DFT results

According to r²SCAN, monoclinic cesium fluorochromate (Cc) has a ΔHf of -2.21 eV per atom.

At the r²SCAN+rVV10 level, tetragonal SnCd2GeP4 (I-4) shows a B0 of 72 GPa.

At the r²SCANh level, cubic sodium oxide (Fm-3m) shows a ΔHf of -1.35 eV per atom. In experiments on it, the formation enthalpy is -414.22 kJ/mol (298.15 K).

According to ensemble Monte Carlo (on r²SCAN's valleys corrected by HSE06), AlGeTe (R-3m) has an electron vd (20 kV/cm) of 0.793 10⁷ cm/s.